Q: What does r2SCAN+rVV10 give for a short-circuited W(110)/Hf₀.₅Zr₀.₅O₂(001)/W(110) capacitor with a polar Pca2_1 film (8 cation planes thick, ordered alloy, bcc W strained to fit the film, abrupt single-domain model, polarization counted from cubic fluorite, with 1 O removed for each outermost cation at its top interface) (remark: not checked against measurements)?
A: The difference between the polarities in the two interfaces' mean electron barrier (polarized up minus down) is -0.80 eV, the energy difference between the polarities (polarized up minus down) is 0.51 J/m² and the voltage on the top electrode that makes both polarities equally stable (to first order) is -0.50 V.